Computed values

PET-OMat-S (machine-learned potential) gives Ti8Ge7C (F-43m) a wavenumber of the lowest-lying optical phonon at the Brillouin zone centre (negative if imaginary) of -74.17 1/cm. MACE-MPA-0 (machine-learned potential) predicts that löllingite-type ruthenium diarsenide ((001) biaxial strain, ε = +2.4%) has a wavenumber of the lowest-lying optical phonon at the Brillouin zone centre (negative if imaginary) of 109.3 1/cm. GGA-PBEsol predicts that Li2HCl (R-3m) (+1% uniaxial strain along [1-100]) has a wavenumber of the lowest-lying optical phonon at the Brillouin zone centre (negative if imaginary) of 212.1 1/cm and an average ε_∞ of 3.503. LDA predicts that BiYO2Te (I4mm) has a wavenumber of the lowest-lying optical phonon at the Brillouin zone centre (negative if imaginary) of 68.07 1/cm.